We ran r2SCAN on Nb15W (Cmmm) and found that its colour CIELAB (L*) is 79, its colour CIELAB (a*) is 1, its colour CIELAB (b*) is -2 and its colour CIELAB (C*) is 2.
We ran r2SCAN on NdAuAl (#62) and found that its colour CIELAB (L*) is 77, its colour CIELAB (a*) is 2, its colour CIELAB (b*) is 10 and its colour CIELAB (C*) is 11.
We ran r2SCAN on LuAuGe (#186) and found that its colour CIELAB (L*) is 79, its colour CIELAB (a*) is -1, its colour CIELAB (b*) is -5 and its colour CIELAB (C*) is 5.
We ran r2SCAN on NbRhAs (#62) and found that its colour CIELAB (L*) is 77, its colour CIELAB (a*) is 1, its colour CIELAB (b*) is 1 and its colour CIELAB (C*) is 1.
We ran r2SCAN on CaMg9Au2 (#141) and found that its colour CIELAB (L*) is 90, its colour CIELAB (a*) is 1, its colour CIELAB (b*) is 2 and its colour CIELAB (C*) is 2.
We ran r2SCAN on HfNiRhIr (#47) and found that its colour CIELAB (L*) is 76, its colour CIELAB (a*) is 0.00, its colour CIELAB (b*) is -8 and its colour CIELAB (C*) is 8.
We ran r2SCAN on Zr3ZnC (#63) and found that its colour CIELAB (L*) is 72, its colour CIELAB (a*) is 4, its colour CIELAB (b*) is 9 and its colour CIELAB (C*) is 10.
We ran r²SCAN+rVV10 on Ba2AlS4 (#11) and found that its colour CIELAB (L*) is 58, its colour CIELAB (a*) is 8, its colour CIELAB (b*) is 29 and its colour CIELAB (C*) is 31.
We ran r2SCAN on SrMg2Pt2 (#139) and found that its colour CIELAB (L*) is 76, its colour CIELAB (a*) is -2, its colour CIELAB (b*) is 0.00 and its colour CIELAB (C*) is 3.
We ran r2SCAN on TiVMoAl (F-43m) and found that its colour CIELAB (L*) is 78, its colour CIELAB (a*) is 0.00, its colour CIELAB (b*) is -2 and its colour CIELAB (C*) is 2.
When Ta5Nb6W (#71) is calculated with r2SCAN, the colour CIELAB (L*) is 75, the colour CIELAB (a*) is 2, the colour CIELAB (b*) is -2 and the colour CIELAB (C*) is 3.
We ran r2SCAN on Ba2RhN2 (#139) and found that its colour CIELAB (L*) is 63, its colour CIELAB (a*) is -2, its colour CIELAB (b*) is -2 and its colour CIELAB (C*) is 3.